DFT results

At the r2SCAN level, MnCo₂B₄ (Immm, orthorhombic) shows a polycrystalline longitudinal sound velocity of 8.535 km/s, a polycrystalline transverse sound velocity of 4.960 km/s and a ΘD (elastic) of 833.8 K.

At the r2SCAN level, YCo₂P₂ (I4/mmm, tetragonal) shows a polycrystalline longitudinal sound velocity of 6.830 km/s, a polycrystalline transverse sound velocity of 4.139 km/s and a ΘD (elastic) of 568.4 K.

According to SevenNet-0 (machine-learned potential), CsCl-type CaHg (Pm-3m) has a polycrystalline longitudinal sound velocity of 2.769 km/s, a polycrystalline transverse sound velocity of 1.390 km/s and a ΘD (elastic) of 153.6 K.

According to PET-MAD-S 1.6 (machine-learned potential), Fr₂PdF₆ (Fm3̄m, cubic) has a polycrystalline longitudinal sound velocity of 3.086 km/s, a polycrystalline transverse sound velocity of 1.699 km/s and a ΘD (elastic) of 206.6 K.